Computed values

Within r²SCAN, Sr2InGa7 [P-4m2] is found to have an interband part of Im ε(ω) at a photon energy of 3 eV of 20 and an interband part of Im ε(ω) at a photon energy of 5 eV of 4.8.